First-principles data

Formula, Symmetry, Theory, Directional harmonic mean hole mass ⟨1/mh*⟩⁻¹ [m0]
calcium silver selenide CaAg2Se2, P-3m1, SCAN+rVV10, 0.605